Calculated properties

According to PET-OMat-S (machine-learned potential), HgZnS2 (P3m1) has a ΔHf of -0.43 eV atom⁻¹.